Computed values

compound, case, method, remark, Rh 3d5/2 core-electron binding energy (CEBE) from EF on a scale anchored to one measured line [eV], rhodium 3d5/2 core-electron binding energy shift (ΔCEBE) from the same level in the substrate [eV], "Rh 3d5/2 core-level shift excluding final-state screening, relative to the same line of the substrate [eV]", ΔBE_final(Rh 3d5/2) vs. substrate peak [eV]
pristine rhodium (111) substrate, "surface Rh atom (bonded to 9 Rh, and to Hf of the adsorbate; level with the adsorbate-free surface's top heavy atom) beside the adsorbed product of the step HfCl4 → HfCl3* + Cl*, θ = 1.01 nm⁻²", r2SCAN ΔSCF on r2SCAN+rVV10 geometries, "its lab check passed, but had no case like this; the product may have lower forms", 307.07, -0.15, -0.45, 0.30